First-principles data

## amorphous In-Ga-Zn-O (In:Ga:Zn = 3:1:2), Ga atom (bonded to 4 O and 1 H; to 5 O without the defect; 2.16 Å from the defect) at interstitial H (charge -1; as H on metal; nearest metals In at 1.8 Å, Ga at 2.2 Å, Zn at 2.3 Å, In at 3.1 Å and In at 3.3 Å)
DFT (r2SCAN) results
remark: such values missed their lab check; a learned potential made the glass; usually not the lowest form at this charge
NQCC C_Q for Ga-71: 19.6 MHz
electric field gradient asymmetry parameter: 0.57

## Mo(CO)6 adsorbed on α-cristobalite SiO2(101) with 2.4 OSiMe3 and 2.4 OH per nm², coverage 0.61 per nm², intact
r²SCAN+rVV10 results
remark: one of several forms of this termination
distortion energy of the surface on adsorption: 0.02 eV
adsorbate contribution to the deformation energy: 0.01 eV
interaction energy of the deformed adsorbate and surface: -0.53 eV
dispersion component of the adsorption energy from the nonlocal correlation functional: -0.39 eV

## free pair of neutral titanium and rhodium atoms, lowest state identified, spin-unrestricted SCF
scalar-relativistic r²SCAN results
number of unpaired electrons (n<sub>α</sub> − n<sub>β</sub>) at r = 0.6 Å: 3
number of unpaired electrons (n<sub>α</sub> − n<sub>β</sub>) at r = 0.7 Å: 1
number of unpaired electrons (n<sub>α</sub> − n<sub>β</sub>) at r = 0.8 Å: 1
number of unpaired electrons (n<sub>α</sub> − n<sub>β</sub>) at r = 0.9 Å: 1
number of unpaired electrons (n<sub>α</sub> − n<sub>β</sub>) at r = 1 Å: 1
number of unpaired electrons (n<sub>α</sub> − n<sub>β</sub>) at r = 1.1 Å: 1

## amorphous InGaZnO4 of low density (5.24 g/cm³), O atom (bonded to 2 In, 1 Ga and 1 Zn; 2.84 Å from the defect) at an O vacancy (charge 0; the missing O was bonded to 2 Ga and 1 Zn; nearest metals Zn at 1.5 Å, Ga at 1.5 Å, Ga at 2.6 Å, In at 3.3 Å and In at 3.8 Å)
HSE06 on r²SCAN geometries results
remark: such values missed their lab check; a learned potential made the glass; includes a lasting rearrangement of the glass
nuclear quadrupole coupling constant C_Q of ¹⁷O: -1.99 MHz

## monoclinic HfO<sub>2</sub>, complex of an O-site vacancy and an Al substitutional on Hf, charge 0, spin 1/2, on the O site with 3 Hf at a mean 2.08 Å, about C1 symmetry, nucleus: Al with 5 O at 1.84 to 2.05 Å, part of the defect, 4.31 Å from the atom with the most spin
hybrid DFT (HSE06) results
remark: the isotropic part lacks core polarization
principal ²⁷Al hyperfine coupling of smallest magnitude: 33.4 MHz
intermediate-magnitude principal value of the ²⁷Al hyperfine tensor: 33.5 MHz
largest-magnitude principal value of the ²⁷Al hyperfine tensor: 41.2 MHz

## gaseous HfCl3(OAc), name: (acetato)trichlorohafnium
ωB97M-V//ωB97X-D3(BJ) results
remark: not checked against measurements
vertical ionisation energy (VIE): 11.33 eV
IP_ad: 10.34 eV
electron affinity (vertical): 0.36 eV
EA (adiabatic): 0.88 eV
anion vertical electron detachment energy (VEDE): 2.35 eV

## Ag_Si in δ-Ni<sub>2</sub>Si(100) (Ni termination, depth 0.6 Å), lattice constants ordered b < a < c
BEEF-vdW on rescaled rev-vdW-DF2 geometries results
remark: the same calculation in rev-vdW-DF2 missed its lab check on pure metals; the clean slab may be magnetic
energy to replace one silicon atom with silver using the elemental solids as reservoirs: 2.25 eV

## 4H-SiC, Co substitutional on C, 4H polytype, C k site, charge state -1, off-site Co resembling an interstitial-vacancy pair, free-carrier scattering neglected, defect concentration 1×10²⁰ cm⁻³, directionally averaged
PBEsol (partly with r²SCAN force constants) + T-matrix and Boltzmann transport results
remark: the same calculation in r2SCAN missed its lab check on dopants that give free carriers; from a small supercell, whose images affect the defect strongly
LTC at 300 K with the defect modelled solely by its mass difference ΔM: 220 W m⁻¹ K⁻¹

## acid hydrolysis reaction of Si(OH)<sub>3</sub>-OGa(OH)<sub>2</sub>(H<sub>2</sub>O) with H<sub>3</sub>O⁺ (aqueous Si–O cleavage, Ga silicate cluster model), 3 extra explicit H2O, [etchant] = 1 M, associative pathway
LC-ωPBE-D3(BJ)/SMD//B3LYP-D4 results
remark: this method missed its lab check; in ωB97M-V/SMD it lies below a neighboring minimum, so is no barrier from that side; includes the metal's uptake of water; the metal may hold too few waters; forms with a further bridge, which can be much lower, were left out
ΔG‡(TS1) vs. separated reactants (Si–O formation, 25 °C): 52.7 kJ/mol

## atomic Br on the mixed Al/Sc-terminated Al<sub>3</sub>Sc(111) surface
rev-vdW-DF2 results
ΔZPE_ads: 0.02 eV
net Bader charge of the adsorbate: -0.73 e
work function change upon adsorption at one adsorbate per 1.16 nm²: 0.07 eV
highest unscaled harmonic adsorbate frequency ω<sub>max</sub>: 139 cm-1

## Ni at the Σ3 (111)[1-10] symmetric tilt grain boundary in bcc Mo, 1.45 solute atoms per nm²
DFT (r2SCAN) results
remark: this method missed its lab check
minimum segregation energy over all sites, relative to the most stable bulk Mo site (negative if bound): -1.59 eV

## R3m InGaZnO<sub>4</sub> with 25% of the Zn atoms replaced by Ti (3.1×10²¹ cm⁻³), host crystal with unmixed Ga and Zn layers at its undoped r2SCAN lattice constants, regularly spaced neutral dopants, without spin-orbit effects
HSE06 on r²SCAN geometries results
remark: not checked against measurements; the band is ill-defined, so it's taken as rigid; dopant states pin the Fermi level, so the carrier count is an estimate
ε<sub>F</sub> − ε<sub>c</sub>: 1.876 eV

## Si(110) surface with each topmost Si atom capped by one hydrogen atom, reaction Si-H* + MoO2Cl2 → Si-(MoO2Cl2·H)*, A = 1.25 nm² per cell
rev-vdW-DF2//r²SCAN+rVV10 results
remark: not checked against measurements
reaction energy with the products still adsorbed, referenced to the separated reactants: -0.46 eV

## AlH(CH3)F adsorbed on Al-terminated RuAl(100)
detailed balance with unit sticking on RPBE//rev-vdW-DF2 results
remark: the same calculation in rev-vdW-DF2 missed its lab check on binding energies
desorption rate constant at 200 °C, log10(k/s⁻¹): 0.2
desorption rate constant at 300 °C, log10(k/s⁻¹): 3.3
desorption rate constant at 400 °C, log10(k/s⁻¹): 5.5

## atomic hydrogen adsorbed on the Ru(0001) surface at a cyclopentadienyl precoverage of 1.9 nm⁻², in-plane cell area 1.59 nm²
r²SCAN+rVV10//rev-vdW-DF2 results
remark: the same calculation in rev-vdW-DF2 missed its lab check on clean surfaces
formation energy referenced to gas-phase H<sub>2</sub>: -0.69 eV

## the reaction CHCHCHCHCHC* → CCHCHCHCHC* + H* on Rh(111)
RPBE//rev-vdW-DF2 results
transition-state energy relative to the adsorbed reactant: 0.36 eV